Calculated properties

With r2SCAN, we obtain for the N(O)–N(O) complex in MgO (charge +3, C2v symmetry, atom: the other of the defect's two N, with 1 N and 4 Mg as neighbours) an on-site force constant (stiffest axis, with all other atoms held) of 85.7 eV/Å², an on-site force constant (middle axis, with all other atoms held) of 19.6 eV/Å² and an on-site force constant (softest axis, with all other atoms held) of 6.12 eV/Å². Calculations on the Mg(Hf)–Si(Hf) complex in ferroelectric orthorhombic HfO2 (charge -2, C1 symmetry, atom: the defect's Si, with 5 O as neighbours) with r2SCAN (remark: the structure may be metastable in r2SCAN) yield an on-site force constant (stiffest axis, with all other atoms held) of 34.7 eV/Å², an on-site force constant (middle axis, with all other atoms held) of 24.0 eV/Å² and an on-site force constant (softest axis, with all other atoms held) of 20.8 eV/Å².